Calculated properties

When trigonal In3Ni2 in P-3m1, no. 164 is calculated with r2SCAN + spin-orbit coupling + Boltzmann transport (remark: the same calculation in r2SCAN missed its lab check), the λa at 295 K, electron mean free path from (ρλ)_a/ρph,a is 20.0 nm, the phonon-limited electron mean free path at 295 K along the c axis, calculated as ρλ divided by the phonon-limited resistivity is 20.8 nm, the current-weighted average electronic mean free path in the a direction at 295 K is 21.3 nm and the electron mean free path along [001], weighted by contribution to the current, at 295 K is 22.4 nm. When tetragonal Pd5MgP in P4/mmm, no. 123 is calculated with r2SCAN + Boltzmann transport (remark: this method missed its lab check), the λa at 295 K, electron mean free path from (ρλ)_a/ρph,a is 17.2 nm, the phonon-limited electron mean free path at 295 K along the c axis, calculated as ρλ divided by the phonon-limited resistivity is 16.1 nm, the current-weighted average electronic mean free path in the a direction at 295 K is 19.0 nm and the electron mean free path along [001], weighted by contribution to the current, at 295 K is 17.2 nm. When hexagonal AlB2 in P6/mmm, no. 191 is calculated with r2SCAN + Boltzmann transport (remark: this method missed its lab check), the λa at 295 K, electron mean free path from (ρλ)_a/ρph,a is 27.4 nm, the phonon-limited electron mean free path at 295 K along the c axis, calculated as ρλ divided by the phonon-limited resistivity is 19.6 nm, the current-weighted average electronic mean free path in the a direction at 295 K is 29.9 nm and the electron mean free path along [001], weighted by contribution to the current, at 295 K is 24.6 nm. When orthorhombic PdY in Cmcm, no. 63 is calculated with r2SCAN + Boltzmann transport (remark: this method missed its lab check), the λa at 295 K, electron mean free path from (ρλ)_a/ρph,a is 8.02 nm, the electron mean free path λ along b at 295 K, from the ρλ product and the phonon-limited resistivity is 8.47 nm, the phonon-limited electron mean free path at 295 K along the c axis, calculated as ρλ divided by the phonon-limited resistivity is 8.09 nm, the current-weighted average electronic mean free path in the a direction at 295 K is 8.90 nm, the b-axis electron mean free path at 295 K (current-weighted average) is 8.85 nm and the electron mean free path along [001], weighted by contribution to the current, at 295 K is 8.72 nm. When AlB2-type ScB2 is calculated with RPBE + Boltzmann transport (remark: the same calculation in r2SCAN missed its lab check), the λa at 295 K, electron mean free path from (ρλ)_a/ρph,a is 11.9 nm, the phonon-limited electron mean free path at 295 K along the c axis, calculated as ρλ divided by the phonon-limited resistivity is 12.6 nm, the current-weighted average electronic mean free path in the a direction at 295 K is 13.1 nm and the electron mean free path along [001], weighted by contribution to the current, at 295 K is 14.0 nm. When rock salt TiC is calculated with PBEsol + Boltzmann transport (remark: the same calculation in r2SCAN missed its lab check), the carrier mean free path of the electrons at 295 K, as the ρλ product over the electron-phonon resistivity is 19.3 nm and the current-weighted electron mean free path at 295 K is 22.6 nm. When D022 Ga3Hf in I4/mmm, no. 139 is calculated with RPBE + Boltzmann transport (remark: the same calculation in r2SCAN missed its lab check), the λa at 295 K, electron mean free path from (ρλ)_a/ρph,a is 11.9 nm, the phonon-limited electron mean free path at 295 K along the c axis, calculated as ρλ divided by the phonon-limited resistivity is 12.0 nm, the current-weighted average electronic mean free path in the a direction at 295 K is 12.6 nm and the electron mean free path along [001], weighted by contribution to the current, at 295 K is 12.5 nm. We ran PBEsol + Boltzmann transport on 6R-CaSi2 in R-3m (remark: the same calculation in r2SCAN missed its lab check) and found that its λa at 295 K, electron mean free path from (ρλ)_a/ρph,a is 14.7 nm, its phonon-limited electron mean free path at 295 K along the c axis, calculated as ρλ divided by the phonon-limited resistivity is 22.8 nm, its current-weighted average electronic mean free path in the a direction at 295 K is 15.6 nm and its electron mean free path along [001], weighted by contribution to the current, at 295 K is 25.5 nm. When cubic InPdLi2 in F-43m, no. 216 is calculated with r2SCAN + Boltzmann transport (remark: this method missed its lab check), the carrier mean free path of the electrons at 295 K, as the ρλ product over the electron-phonon resistivity is 10.9 nm and the current-weighted electron mean free path at 295 K is 11.5 nm. We ran PBEsol + Boltzmann transport on tetragonal Pd2LaSi2 in I4/mmm, no. 139 (remark: the same calculation in r2SCAN missed its lab check) and found that its λa at 295 K, electron mean free path from (ρλ)_a/ρph,a is 5.51 nm, its phonon-limited electron mean free path at 295 K along the c axis, calculated as ρλ divided by the phonon-limited resistivity is 7.58 nm, its current-weighted average electronic mean free path in the a direction at 295 K is 6.86 nm and its electron mean free path along [001], weighted by contribution to the current, at 295 K is 8.33 nm. When α-ThSi2-type LaSi2 in I4_1/amd, no. 141 is calculated with RPBE + Boltzmann transport (remark: the same calculation in r2SCAN missed its lab check), the λa at 295 K, electron mean free path from (ρλ)_a/ρph,a is 5.35 nm, the phonon-limited electron mean free path at 295 K along the c axis, calculated as ρλ divided by the phonon-limited resistivity is 5.40 nm, the current-weighted average electronic mean free path in the a direction at 295 K is 5.97 nm and the electron mean free path along [001], weighted by contribution to the current, at 295 K is 5.91 nm. When NiB in Cmcm is calculated with RPBE + Boltzmann transport (remark: the same calculation in r2SCAN missed its lab check), the λa at 295 K, electron mean free path from (ρλ)_a/ρph,a is 11.1 nm, the electron mean free path λ along b at 295 K, from the ρλ product and the phonon-limited resistivity is 10.5 nm, the phonon-limited electron mean free path at 295 K along the c axis, calculated as ρλ divided by the phonon-limited resistivity is 9.68 nm, the current-weighted average electronic mean free path in the a direction at 295 K is 12.0 nm, the b-axis electron mean free path at 295 K (current-weighted average) is 11.1 nm and the electron mean free path along [001], weighted by contribution to the current, at 295 K is 10.8 nm. We ran RPBE + Boltzmann transport on B2 AlNi (remark: the same calculation in r2SCAN missed its lab check) and found that its carrier mean free path of the electrons at 295 K, as the ρλ product over the electron-phonon resistivity is 12.5 nm and its current-weighted electron mean free path at 295 K is 17.5 nm. We ran PBEsol + Boltzmann transport on Li2IrIn in F-43m (remark: the same calculation in r2SCAN missed its lab check) and found that its carrier mean free path of the electrons at 295 K, as the ρλ product over the electron-phonon resistivity is 15.3 nm and its current-weighted electron mean free path at 295 K is 16.4 nm. We ran RPBE + Boltzmann transport on B2 RhMg (remark: the same calculation in r2SCAN missed its lab check) and found that its carrier mean free path of the electrons at 295 K, as the ρλ product over the electron-phonon resistivity is 16.1 nm and its current-weighted electron mean free path at 295 K is 16.8 nm. When In in I4/mmm is calculated with PBEsol + Boltzmann transport, the λa at 295 K, electron mean free path from (ρλ)_a/ρph,a is 10.6 nm, the phonon-limited electron mean free path at 295 K along the c axis, calculated as ρλ divided by the phonon-limited resistivity is 9.90 nm, the current-weighted average electronic mean free path in the a direction at 295 K is 10.9 nm and the electron mean free path along [001], weighted by contribution to the current, at 295 K is 10.5 nm.